Computed values

HSE12 predicts that a neutral Ni vacancy in Ni3Al [P63/mmc] (24-atom cell) (remark: doubtful) has a total magnetization of the cell of 9.506 μB.
PBEsol+SOC predicts that the P_O defect (site 2 of 4) in orthorhombic Al₄Bi₂O₉ [Pbam] (substitution level 1/18) (remark: doubtful: the k-mesh, or the interpolation on it, may be too coarse) has a total magnetization of the cell of 0.499 μB and a maximum site-projected spin moment of 0.135 μB.
SOGGA predicts that the neutral Liᵢ defect in trigonal TiNa₂F₆ [P3̄1m] (supercell size: 27 atoms) has a total magnetization of the cell of 1 μB and a maximum site-projected spin moment of 0.309 μB.
r2SCAN+rVV10 predicts that Co substituting for Bi in tetragonal scheelite BiVO4 [I41/a] (1 in 4) has a total magnetization of the cell of 4 μB and a maximum site-projected spin moment of 2.923 μB.
GGA-PBEsol predicts that the S_Se defect in a sheet of CrSeBr (substitution level 1/12) has a total magnetization of the cell of 36 μB and a maximum site-projected spin moment of 2.897 μB.
MS0 predicts that the Ge_N defect in monoclinic BeLiN [P2₁/c] (substitution level 1/16) has a total magnetization of the cell of 1 μB and a maximum site-projected spin moment of 0.302 μB.
r2SCAN+D3(BJ) gives the neutral v_Ta defect in monoclinic TaOCl₂Br [C2/m] (supercell size: 30 atoms) a total magnetization of the cell of 1 μB and a maximum site-projected spin moment of 0.186 μB.
r²SCAN gives Te substituting for Br (next to 3 Mn) in MnFeBr4 [R-3m] (1 in 16) a total magnetization of the cell of 35.07 μB and a maximum site-projected spin moment of 4.593 μB.
WC predicts that a neutral Zr-on-Bi antisite (site 2 of 2) in CaBi2ZrO6 [R3] (30-atom cell) has a total magnetization of the cell of 1 μB.
TASK predicts that the Ge_B defect in rhombohedral SrB₂PtO₆ [R3̄] (dopant: Ge, 7.14%) has a total magnetization of the cell of 0.999 μB and a maximum site-projected spin moment of 0.204 μB.
GGA-PBEsol gives Ir substituting for Ni in NiHgF6 [R-3] (1 in 4) a total magnetization of the cell of 1 μB and a maximum site-projected spin moment of 0.634 μB.
GGA-PBEsol predicts that the neutral v_As defect (site 2 of 4) in orthorhombic Al₅Ga₂BAs₈ [Fmm2] (supercell size: 32 atoms) (remark: doubtful) has a total magnetization of the cell of 1 μB.
r²SCAN predicts that the Rb_Cs defect in tetragonal MoCs₂Cl₄Br₂ [I4/mmm] (substitution level 1/8) has a total magnetization of the cell of 8 μB and a maximum site-projected spin moment of 1.502 μB.
r²SCAN gives the Au_Mg defect in cubic MnMgRb₂F₆ [Fm3̄m] (substitution level 1/4) a total magnetization of the cell of 19 μB and a maximum site-projected spin moment of 4.468 μB.
MS1 gives the neutral v_Al defect (site 3 of 6) in rhombohedral Al₆GaP₆As [R3m] (supercell size: 42 atoms) a total magnetization of the cell of 3 μB and a maximum site-projected spin moment of 0.312 μB.
TASK predicts that Ca substituting for V in zircon-type ScVO4 [I41/amd] (1 in 8) has a total magnetization of the cell of 3 μB and a maximum site-projected spin moment of 0.765 μB.
r2SCAN+rVV10 gives the Pb_Al defect (site 5 of 8) in monoclinic Al₈As₇Sb [Cm] (substitution level 1/16) (remark: doubtful) a total magnetization of the cell of 0.333 μB and a maximum site-projected spin moment of 0.038 μB.
r2SCAN+D4 predicts that the neutral v_Zn defect (site 2 of 5) in trigonal Zn₅MgS₃Te₃ [P3m1] (supercell size: 36 atoms) (remark: doubtful) has a total magnetization of the cell of 0.341 μB and a maximum site-projected spin moment of 0.057 μB.
r²SCAN predicts that the Ir_Ge defect in tetragonal GeS₂ [I4̄2d] (dopant: Ir, 10%) has a total magnetization of the cell of 1 μB and a maximum site-projected spin moment of 0.410 μB.
GGA-PBEsol gives the P_O defect (site 6 of 8) in triclinic GaV₃O₈ [P1] (substitution level 1/24) (remark: doubtful: the moment doesn't fit the electron count, so bands are partly filled on this k-mesh) a total magnetization of the cell of 4.778 μB and a maximum site-projected spin moment of 0.744 μB.
mBEEF gives the neutral v_Ni defect in rhombohedral NiMgO₃ [R3̄] (supercell size: 40 atoms) a total magnetization of the cell of 4.001 μB and a maximum site-projected spin moment of 0.685 μB.
LDA gives the neutral v_Ga defect (next to 3 As and 1 P) in trigonal GaIn₂PAs₂ [P3m1] (supercell size: 48 atoms) (remark: doubtful: the moment doesn't fit the electron count, so bands are partly filled on this k-mesh) a total magnetization of the cell of 0.529 μB and a maximum site-projected spin moment of 0.125 μB.
TASK gives the Cd_Tl defect in rhombohedral TlKO₂ [R3̄m] (substitution level 1/13) a total magnetization of the cell of 1.004 μB and a maximum site-projected spin moment of 0.126 μB.
r2SCAN+D3(BJ)-ATM predicts that a neutral Hf vacancy in HfZrO4 [I41md] (48-atom cell) has a total magnetization of the cell of 4 μB and a maximum site-projected spin moment of 0.785 μB.
TPSS predicts that a neutral O interstitial in Li2CrCl4 [C2/c] (28-atom cell) (remark: not the ground state; doubtful) has a total magnetization of the cell of 1.945 μB and a maximum site-projected spin moment of 3.660 μB.
GGA-PBEsol predicts that the neutral Oᵢ defect in monoclinic V₂MgO₂F₆ [C2] (supercell size: 33 atoms) has a total magnetization of the cell of 6 μB and a maximum site-projected spin moment of 0.911 μB.
r2SCAN+D3(BJ) predicts that the neutral v_Ga defect (site 6 of 6) in trigonal Ga₆Se₅S [P3m1] (supercell size: 36 atoms) (remark: doubtful) has a total magnetization of the cell of 0.125 μB and a maximum site-projected spin moment of 0.008 μB.
GGA-PBEsol gives the In_Ga defect in tetragonal Al₅GaFe₄ [P4/mmm] (substitution level 1/4) (remark: doubtful) a total magnetization of the cell of 7.042 μB.
GGA-PBEsol gives the Si_P defect (next to 4 Al) in orthorhombic Al₂GaInP₄ [P222₁] (substitution level 1/16) (remark: doubtful) a total magnetization of the cell of 0.217 μB and a maximum site-projected spin moment of 0.055 μB.
GGA-PBEsol gives Co substituting for Ni in Mo7Ni [Im-3m] (1 in 4) (remark: doubtful) a total magnetization of the cell of 1.749 μB.
r²SCAN predicts that the Mn_Cu defect in hexagonal Cu₂MgBa [P6₃/mmc] (substitution level 1/16) (remark: doubtful) has a total magnetization of the cell of 3.547 μB.
optPBE-vdW gives the neutral Co_Sr defect in tetragonal CoSr₂Ge₂O₇ [P4̄2₁m] (supercell size: 48 atoms) a total magnetization of the cell of 15 μB and a maximum site-projected spin moment of 2.574 μB.